B2 FeCo (Pm-3m, No. 221)
functional: BLYP
DOS near E_F (about ±0.2 eV): 0.794 states/eV per atom
average band velocity magnitude at E_F: 3.703 10⁵ m/s
spin polarization P close to the Fermi level: -61.93 %
maximum local spin moment: 2.806 μ_B
experiment: ordered moment = 3 μB (CuZn type, for Fe, ordered state)